DFT results

Within DFT-r2SCAN, Y2PdZn3Ga4 (#115) is found to have an absorption of a small sphere in water (400 to 700 nm) of 15 μm²/μm³ and an absorption of a small sphere in water (700 to 1350 nm) of 5.3 μm²/μm³. Cu2ZnO3 (#59) was studied in DFT-r2SCAN, where its mean spins with what they induce (Cu) equals 0.76 μB. Within r2SCAN+U, Sr2NiOsO6 (#148) is found to have a site moments (Ni) of 1.74 μB, a site moments (Os) of 0.92 μB and a site moments (O) of 0.11 μB. Y8Te4Se3S (#166) was studied in r2SCAN+rVV10, where its states at the Fermi level equals 0.32 per eV per atom.